{"compound": "initially bare W(110), then modified (added H: 10.6 per nm²)", "system": "recoil ejection of W from the surface, kick along the outward normal to the W atom, which has 10 W-W and 3 W-H bonds to the surface and lies 1.06 Å below the highest atom, 0.85 nm² cell at 0 K", "method": "RPBE on r²SCAN geometries", "remark": "the same calculation in r2SCAN missed its lab check on differences between elements' cohesive energies; the free atom's calculated spin isn't the real one's", "E_removal (neutral W to infinite separation, unrelaxed) [eV]": 9.59}
{"compound": "rearranged form of amorphous HfO2 with F, then modified (added HF: 0.8 per nm²)", "system": "recoil ejection of H from the surface, outward normal impulse on the hydrogen atom, bound to 1 surface oxygen atom and recessed 2.64 Å from the highest atom, 1.19 nm² simulation cell at 0 K", "method": "r²SCAN+rVV10 on r²SCAN geometries", "remark": "not checked against measurements; a learned potential made the glass", "E_removal (neutral H to infinite separation, unrelaxed) [eV]": 5.51}
{"compound": "H-terminated Si(111) (one H per surface Si) after addition of 5.2 HCl per nm²", "system": "recoil ejection of H from the surface, outward normal impulse on the hydrogen atom, bound to 1 surface silicon atom and recessed 2.27 Å from the highest atom, 1.15 nm² simulation cell at 0 K", "method": "r2SCAN meta-GGA", "remark": "this method missed its lab check on differences between elements' cohesive energies", "E_removal (neutral H to infinite separation, unrelaxed) [eV]": 3.70}
{"compound": "(2×1)-reconstructed Si0.5Ge0.5(100) surface with every dimer atom capped by a single H", "system": "recoil ejection of SiH from the surface, kick 50° from the outward normal at a random open azimuth to the group SiH as a whole, which has 3 Si-Ge bonds to the surface and whose Si lies 1.47 Å below the highest atom, 1.22 nm² cell at 0 K", "method": "RPBE on r²SCAN geometries", "remark": "not checked against measurements", "neutral SiH removal energy at frozen geometry [eV]": 5.66}
{"compound": "initially clean Cu(110) with 1.4 S atoms added per nm²", "system": "recoil ejection of S from the surface, T = 0 K, cell area A = 0.72 nm², outward recoil ⊥ surface, outermost S bound to 5 substrate Cu atoms", "method": "RPBE on r²SCAN geometries", "remark": "the same calculation in r2SCAN missed its lab check on differences between elements' cohesive energies", "E_removal (neutral S to infinite separation, unrelaxed) [eV]": 4.44}